DFT results

* Ba2CaBi2 (Cmc21), holes: HSE06+SOC maximum S²σ/τ at 300 K for abs(S) ≥ 100 μV/K 4.2 ×10¹⁰ W/(m K² s)
* α-Mg2V2O7 (P21/c), electrons: r2SCAN+SOC (remark: The electrons are so heavy that they may hop rather than move in bands, which the calculation assumes) peak τ-scaled power factor σS²/τ at 300 K 3.2 ×10¹⁰ W/(m K² s), peak τ-scaled power factor σS²/τ at 600 K 3.3 ×10¹⁰ W/(m K² s), peak τ-scaled power factor σS²/τ at 900 K 3.1 ×10¹⁰ W/(m K² s)
* kalsilite (AlKSiO4) (P63, no. 173), holes: r2SCAN+SOC peak τ-scaled power factor σS²/τ at 300 K 20 ×10¹⁰ W/(m K² s), peak τ-scaled power factor σS²/τ at 600 K 33 ×10¹⁰ W/(m K² s), peak τ-scaled power factor σS²/τ at 900 K 37 ×10¹⁰ W/(m K² s)
* Bi2Ge3Te6 (R3m, no. 160), holes: r2SCAN+SOC (remark: The undoped crystal's own electrons and holes change the coefficient by 10 μV/K or more up to 10²⁰ per cm³ at 300 K, up to 10²⁰ at 600 K and up to 10²⁰ at 900 K, and the second set's often at heavier doping and lower temperature too. Those values, of which some even have their sign reversed, hang on the overlap, and on giving electrons and holes the same relaxation time. r2SCAN can close a real gap. HSE06 gives these bands no gap) peak τ-scaled power factor σS²/τ at 300 K 4.5 ×10¹⁰ W/(m K² s), peak τ-scaled power factor σS²/τ at 600 K 3.9 ×10¹⁰ W/(m K² s), peak τ-scaled power factor σS²/τ at 900 K 6.8 ×10¹⁰ W/(m K² s)
* barium niobium oxide Ba5Nb2O10 (Cmc21, no. 36), electron carriers: HSE06+SOC peak τ-scaled power factor σS²/τ at 300 K 4.2 ×10¹⁰ W/(m K² s), peak τ-scaled power factor σS²/τ at 600 K 11 ×10¹⁰ W/(m K² s), peak τ-scaled power factor σS²/τ at 900 K 16 ×10¹⁰ W/(m K² s)
* strontium indium fluoride Sr2InF7 (P21/c, no. 14), holes: r2SCAN+SOC (remark: The holes are so heavy that they may hop rather than move in bands, which the calculation assumes) peak τ-scaled power factor σS²/τ at 300 K 1.9 ×10¹⁰ W/(m K² s), peak τ-scaled power factor σS²/τ at 600 K 1.8 ×10¹⁰ W/(m K² s), peak τ-scaled power factor σS²/τ at 900 K 2.1 ×10¹⁰ W/(m K² s)
* zinc indium sulfide Zn3In2S6 (P3m1, no. 156), electron carriers: HSE06+SOC maximum S²σ/τ at 600 K for abs(S) ≥ 100 μV/K 4.2 ×10¹⁰ W/(m K² s), maximum S²σ/τ at 900 K for abs(S) ≥ 100 μV/K 6.9 ×10¹⁰ W/(m K² s)
* MgLa6Ge2S14 (P3, no. 143), electron carriers: HSE06+SOC peak τ-scaled power factor σS²/τ at 900 K 20 ×10¹⁰ W/(m K² s)